BaSrCdF6 (space group Imm2) by DFT (PBEsol) => formation energy -3.30 eV per atom
Cu2HgSnTe4 (space group I-42m) by hybrid DFT (HSE06) => formation energy -0.27 eV per atom
Cu2Ga2Se3S (space group #5), P = 4 GPa by DFT-LDA => cell volume per atom 19.4 Å3/atom
La4RuAu (space group #65) by vdW-DF => DOS within ~0.2 eV of EF 1.220 states/eV per atom
FeMn3B2 (space group #42) by AM05 (remark: doubtful: it includes the strain energy of another functional's geometry) => formation energy -0.47 eV per atom
LaRu2SiAs (space group #107), P = 2 GPa by PET-MAD-S 1.6 (machine-learned potential) (remark: without LO-TO splitting) => ω_max(Γ) 334 cm-1
BeMg4SSe4 (space group R3m) by hybrid DFT (HSE06) => electron band mass 0.22 m₀
InGaAs2O8 (space group C2) by r²SCAN+D3(BJ)-ATM => electron band mass 0.44 m₀
PdSe2 (space group #14), ε_biax = +1% in the (001) plane by rVV10 => energy difference ΔE with respect to the unstrained lattice 0.895 meV atom⁻¹, ⟨σ∥⟩ (tension positive) 0.638 GPa
Ta2NbWS6 (space group #146) by PET-OMAD-S (machine-learned potential) => B0 145 GPa
Cs3Rb2LiSb2 (space group R-3m) by SevenNet-0+D3(BJ) (machine-learned potential) => formation energy -0.41 eV per atom
AlGeSb (space group #166) by SG4 => DOS within ~0.2 eV of EF 0.110 states/eV per atom
IrPtAl2 (space group Cmme) by hybrid DFT (HSE06) => calculated band-gap energy 0.00 eV
In3Se2S2 (space group #12), ε_biax = -4.5% in the (001) plane by DFT (PBEsol) => cell volume per atom 22.1 Å3/atom
TiAl3 (space group #123) by hybrid DFT (HSE06) => cell volume per atom 16.3 Å3/atom
ZrSe3 (space group P21/m), +2% uniaxial strain along [010], other dimensions held by rVV10 (remark: without LO-TO splitting) => ω_max(Γ) 273 cm-1 [experiment: unstrained ZrSe3 (ZrSe3 type, P21/m): highest zone-centre phonon 302 cm⁻¹ (Ag mode, Se-Se pair stretch, Raman)]
GaAl2P2As (space group #156) by hybrid DFT (HSE06) => calculated minimum vertical band gap 2.531 eV
Mg5CdPt4Au2 (space group #139) by DFT (PBEsol) (remark: without LO-TO splitting) => ω_max(Γ) 319 cm-1
RbLiSe (space group P-6m2) by AM05 => formation energy -1.09 eV per atom
Ca2Pt3Sn (space group #166) by optB88-vdW => calculated band-gap energy 0.00 eV
Sn3P4 (space group #215) by DFT (r2SCAN) => harmonic mean of the directional hole effective masses 0.408 m₀
Na4CaSb2 (space group #166) by DFT (PBEsol) => elastic constant C13 8.64 GPa, elastic constant C33 48.55 GPa, elastic constant C44 12.95 GPa, Poisson's ratio (Voigt–Reuss–Hill average) 0.263, polycrystalline longitudinal sound velocity 3.759 km s⁻¹, shear sound speed (polycrystalline) 2.131 km s⁻¹
Ti6Nb4CoPd (space group #139), ε_biax = +1% in the (110) plane by DFT (PBEsol) => DOS within ~0.4 eV of EF 1.263 states/eV per atom, energy difference ΔE with respect to the unstrained lattice 0.944 meV atom⁻¹, ⟨σ∥⟩ (tension positive) 1.103 GPa
α-NiS (space group P63/mmc) by DFT (r2SCAN) => lowest q = 0 optical phonon frequency ν_opt (minus sign if imaginary) 99.71 cm-1